Calculated properties

hybrid DFT (HSE06) gives the (101) surface of SnGeSe4 [P-42c] (10.1 Å film) a computed lowest direct band-gap energy E_dir of 2.028 eV.

hybrid DFT (HSE06) predicts that a (11-20)-oriented surface of Sn2Ge3Se2Te3 [R3m, #160] (4.2 Å thick film) has a computed lowest direct band-gap energy E_dir of 1.416 eV.

HISS gives the (100) surface of ZnIn2GeN4 [I-42m] (11.9 Å film) a computed lowest direct band-gap energy E_dir of 0.693 eV.

hybrid DFT (HSE06) predicts that a (100)-oriented surface of Ag2GeSTe2 [Cmc21, #36] (6.5 Å thick film) has a computed lowest direct band-gap energy E_dir of 1.805 eV.

DFT (LDA) gives a (11-20)-oriented surface of CsBiSTe [R3m, #160] (10.9 Å thick film) a computed lowest direct band-gap energy E_dir of 1.168 eV.

hybrid DFT (HSE06) predicts that a (11-20)-oriented surface of Ge3Si2C [P3m1, #156] (3.7 Å thick film) has a computed lowest direct band-gap energy E_dir of 1.235 eV.

HISS predicts that a nanosheet of ZrS2Br2 [P-1, #2] (2-layer stack) has a computed lowest direct band-gap energy E_dir of 2.838 eV and a hole effective mass (harmonic mean over directions) of 2.813 m0.

HSE06+D3(BJ) predicts that a nanosheet of Mo2S2SeTe [Pm, #6] (2-layer stack) has a computed lowest direct band-gap energy E_dir of 1.218 eV.